Calculated properties

formula  symmetry  system  functional  result
L12 NbRu₃  Pm3̄m  neutral H at an interstitial site, 32-atom host supercell, Ru-rich regime  DFT-PBE  formation energy E_f -0.24 eV
orthorhombic palladium monosilicide(001) surface  -  15.4 Å slab  DFT-PBE  WF 4.64 eV